Computed values

## chromium telluride Cr5Te8 (P-3m1), +2% biaxial strain in the (0001) plane, other dimensions held
GGA-PBE results
mean distance to the nearest neighbour: 2.757 Å
shortest distance from Cr to its first shell of neighbours: 2.735 Å
longest distance from Cr to its first shell of neighbours: 3.087 Å

## Ni4GeSi (R-3m)
GGA-PBEsol results
remark: doubtful: the cell's symmetry or starting geometry may have kept it from a lower structure
mean distance to the nearest neighbour: 2.277 Å
lattice constant a: 3.759 Å
lattice constant c: 18.45 Å
mean distance from the Ni site to its 10 nearest neighbours: 2.518 Å

## ordered AlTe0.5Se0.25S0.25 (P3m1), +1.6% biaxial strain in the (0001) plane, other dimensions held
PBE+D3(BJ) results
mean distance to the nearest neighbour: 2.533 Å
shortest distance from Se to its first shell of neighbours: 2.510 Å
longest distance from Se to its first shell of neighbours: 2.510 Å

## ordered MnS0.5Te0.5 (R-3m), +2.4% uniaxial strain along [0001], other dimensions held
GGA-PBEsol results
mean distance to the nearest neighbour: 2.554 Å
shortest distance from Te to its first shell of neighbours: 2.862 Å
longest distance from Te to its first shell of neighbours: 2.862 Å

## HfMoS5 (Pmn21), on the lattice of TiMoS5
GGA-PBEsol results
mean distance to the nearest neighbour: 2.265 Å
mean distance from the Hf site to its 6 nearest neighbours: 2.456 Å

## PdMnSbBi (P3m1), +1.5% biaxial strain in the (0001) plane, other dimensions held
GGA-PBEsol results
mean distance to the nearest neighbour: 2.746 Å
shortest distance from Pd to its first shell of neighbours: 2.683 Å
longest distance from Pd to its first shell of neighbours: 2.857 Å

## Ti-Mo compound TiMo7 (P2/m), +1.8% shear strain between [100] and [010]
GGA-PBE results
mean distance to the nearest neighbour: 2.717 Å
shortest distance from Mo to its first shell of neighbours: 2.713 Å
longest distance from Mo to its first shell of neighbours: 2.756 Å

## lead selenide PbSe, ultrathin sheet, -2% biaxial strain in its plane
GGA-PBEsol results
mean distance to the nearest neighbour: 2.805 Å
height between the outermost atoms: 2.821 Å
shortest distance from Pb to its first shell of neighbours: 2.805 Å
longest distance from Pb to its first shell of neighbours: 2.995 Å

## BiSb5Te9, ultrathin sheet, +2% uniaxial strain along a shortest lattice vector, other dimensions held
GGA-PBE results
mean distance to the nearest neighbour: 3.056 Å
height between the outermost atoms: 7.417 Å
shortest distance from Te to its first shell of neighbours: 2.996 Å
longest distance from Te to its first shell of neighbours: 3.263 Å

## InSbTe3, ultrathin sheet, +1.5% biaxial strain in its plane
GGA-PBEsol results
mean distance to the nearest neighbour: 2.972 Å
height between the outermost atoms: 6.950 Å
shortest distance from In to its first shell of neighbours: 2.875 Å
longest distance from In to its first shell of neighbours: 3.140 Å

## TaPBr, ultrathin sheet
GGA-PBE results
mean distance to the nearest neighbour: 2.552 Å
height between the outermost atoms: 3.341 Å
lattice constant a: 3.449 Å
mean distance from the P site to its 3 nearest neighbours: 2.444 Å

## orthorhombic WTe2, +2% uniaxial strain along [010], other dimensions held
r²SCAN+D3(BJ) results
mean distance to the nearest neighbour: 2.745 Å
shortest distance from W to its first shell of neighbours: 2.703 Å
longest distance from W to its first shell of neighbours: 2.878 Å